First-principles data

Formula, Space group, System, Functional, Result
Sc2SnTe4, Pnma, (102) surface, r2SCAN, specific surface energy 0.4 J m⁻²
zinc tin antimonide ZnSn2Sb3, P-4m2, -, r2SCAN+rVV10, theoretical density 7.12 g/cm3; energy relative to competing phases 263 meV/atom; E_coh 2.63 eV/atom; DOS at E_F 0.49 per eV per atom